| formula | symmetry | case | method | remark | theoretical band gap [eV] |
|---|---|---|---|---|---|
| InGa5As6 | Cm | (010) surface, 18.6 Å film | HSE06+D3(BJ) | doubtful: the result may owe much to the strain of another method's geometry | 1.24 |